Compound, Symmetry, Case, Method, Remark, Theoretical E_g^G₀W₀ [eV]
scheelite-type sodium perrhenate, -, -, G0W0@r²SCAN, -, 6.35
Sr6CaZr(BO3)6, R-3, -, G0W0@r²SCAN, -, 7.42
GaSiTe, R-3m, -, G0W0@r²SCAN, -, 1.66
Sr4YBi2AlO12, P-1, against: water, G0W0@r²SCAN, -, 3.52
Li2(NH3)Te, P21/c, -, G0W0@r²SCAN, -, 4.53
Cs6Li5AlAs2Te2Se2, Ibam, -, G0W0@r²SCAN, -, 2.96
Cs4Li3AlAs2Te2, Pccm, -, G0W0@r²SCAN, -, 2.85
KMgAs, P4/nmm, -, G0W0@r²SCAN, -, 2.45
CsSi3BP4, P1, -, G0W0@r²SCAN, -, 2.44
LaNd6BiO12, R-3, -, G0W0@r²SCAN, 4f levels left out, 4.56
monoclinic CaSi2O5, -, -, G0W0@r²SCAN, -, 8.44
GeSi11C12, P31m, -, G0W0@r²SCAN, -, 3.51
Cs7CaTe5F23, P-1, -, G0W0@r²SCAN, -, 4.84
ordered MgSn0.5Si0.5P2, I-4, -, G0W0@r²SCAN, -, 2.55
TlGeAsO6, P312, -, G0W0@r²SCAN, -, 2.67
Ag2Nb3O7F3, P21, -, G0W0@r²SCAN, -, 3.25
La2AlO3N, I4mm, -, G0W0@r²SCAN, -, 2.46
Mg3WN4, Pmn21, -, G0W0@r²SCAN, -, 4.92
BaGeN2, Cmce, -, G0W0@r²SCAN, -, 3.70
Cs4Li3TaAs4, I-42m, -, G0W0@r²SCAN, -, 2.19
Na3Pr2YO6, Fddd, against: Si, G0W0@r²SCAN, 4f levels left out, 5.89
Ba2TeS, R-3m, -, G0W0@r²SCAN, -, 3.08
Ba3Sr(O2)4, Cmmm, -, G0W0@r²SCAN, -, 4.94
Mg2HfO4, R-3m, -, G0W0@r²SCAN, -, 6.48